Crystal, Case, Theory, Remark, "Bader charge before modification (mean), lifted surface Ga bonded to 4 added Cl [e]", "Post-modification mean Bader charge, lifted surface Ga bonded to 4 added Cl [e]"
"initially bare amorphous InGaZnO4, after replacing 7.7 O per nm² by 2 Cl each", 1.16 nm² cell, r2SCAN+rVV10, "a rebuilt layer, which a real surface needn't reach; one patch of a glass that a learned potential made", 1.89, 1.65